CePd2In (Fm-3m, cubic) by PBEsol (remark: doubtful: the cell is unstable against strain in DFT) => C11 156.6 GPa, C12 94.02 GPa, C44 -17.13 GPa
ZrIrNiSn (R3m), +2.4% uniaxial strain along [11-20], other dimensions held by LDA (VWN) => D(E) averaged from about 0.2 eV below to about 0.2 eV above EF 0.740 states/eV per atom, mean magnitude of the group velocity on the Fermi surface 3.154 10⁵ m/s
chalcopyrite magnesium germanium phosphide, (001) biaxial strain, ε = +1% by HSE12 => calculated E_gap 2.24 eV [expt.: unstrained MgGeP2 (sphalerite, F-43m): band gap = 2.0 eV]
NbTaGe (I4/mmm, tetragonal) by PBEsol => C33 374.7 GPa, C44 38.84 GPa, ν (Hill average) 0.388